First-principles data

Q: What does DFT-r2SCAN give for CoHf4N2 in Cmcm, #63?
A: The bulk modulus B is 202 GPa.

Q: What does DFT-r2SCAN give for a (10-10)-oriented Ga3IrTi2 surface in P63/mmc, #194?
A: The surface formation energy is 1.36 J m-2.